Calculated properties

harmonic transition-state theory on r²SCAN+rVV10//rev-vdW-DF2 run on elementary step CHCHCHCHCH* + O* → CHCHCCHCH* + OH* on Rh(100) (remark: the same calculation in rev-vdW-DF2 missed its lab check on barriers) finished: log10 of the site-normalized forward rate constant in s⁻¹ at unit coverages, 200 °C = -0.2, log10 of the site-normalized forward rate constant in s⁻¹ at unit coverages, 300 °C = 2.2, log10 of the site-normalized forward rate constant in s⁻¹ at unit coverages, 400 °C = 3.9, log10 of the site-normalized backward rate constant in s⁻¹ at unit coverages, 300 °C = -1.3
r²SCAN on HSE06 geometries run on hexagonal lanthanum oxide, Cu dopant on a La site, charge +1, spin 1/2, about C1 symmetry, nucleus: La with 7 O at 2.34 to 2.82 Å, 2.73 Å from the atom with the most spin (remark: a lower, rearranged state exists) finished: atomic spin population (Voronoi partitioning) = -0.006 electrons
DD-r²SCAN run on germanium, defect pair of the O interstitial and substitutional Bi, net spin 1 μB at charge 0 and 0 μB at charge -1 (remark: one charge is never the lowest (negative U); the pair isn't bound at some charges; from an extrapolated curve; such barriers missed their lab check, and real ones can be far lower) finished: classical h⁺ capture barrier (CCD curve crossing, q_initial = -1) = 0.04 eV
DFT (r2SCAN) run on a-InZnO (In:Zn = 1:3), O atom (bonded to 2 In and 2 Zn; 3.19 Å from the defect) at an O vacancy (charge 0; the missing O was bonded to 1 In and 3 Zn; nearest metals Zn at 1.6 Å, Zn at 1.8 Å, Zn at 1.8 Å, In at 2.6 Å and Zn at 3.1 Å) (remark: not checked against measurements; a learned potential made the glass; with the core hole its sign may differ) finished: initial-state O 1s binding energy relative to the average for oxygen in the defect-free film = -0.04 eV, change in the atom's initial-state O 1s binding energy on introducing the defect = 0.01 eV
ωB97M-V//r²SCAN+rVV10 run on GaEt3 adsorbed on fluorinated β-Ga2O3(010), with 2.9 terminal F and 8.7 bridging F per nm², coverage 0.73 per nm², reacted: split into GaC4H10 (on F) and C2H5 (on Ga), 1 Ga-C bond opened (remark: not checked against measurements; the surface is metastable, as it has a lower form; other products may be lower) finished: adsorption energy of the reacted state relative to the gas-phase molecule (negative if exothermic) = -3.03 eV
LAK on r²SCAN geometries run on a-InGaZnO (In:Ga:Zn = 1:2:1), Zn atom (bonded to 5 O; 3.54 Å from the defect) at an O vacancy holding one H (charge +1; as H on metal; the missing O was bonded to 1 In and 2 Ga; nearest metals Ga at 1.7 Å, In at 2.7 Å, Ga at 2.9 Å, Ga at 3.0 Å and Zn at 3.1 Å) (remark: such values missed their lab check; a learned potential made the glass) finished: electric quadrupole interaction constant C_Q(⁶⁷Zn) = 16.0 MHz
HSE06 on r²SCAN+rVV10 geometries run on orthorhombic (oIII, Pca2_1) ZrO2 with 3.12% of its oxygen sites left vacant without charge compensation, (001) film at -2% biaxial strain, Zr32O62 cell, uniform polarization reversal with oxygen crossing the cation planes, through Pbcm (remark: not checked against measurements) finished: polarization switching barrier = 133.7 meV per formula unit
G0W0@r²SCAN + r²SCAN+rVV10 relaxation energies run on hexagonal boron nitride, P interstitial (remark: a lower state may be missing; an unsure finite-size correction; the host's gap may be too narrow; not converged with the cell's size; not checked against measurements) finished: E(-/3-) - E_VBM = 5.00 eV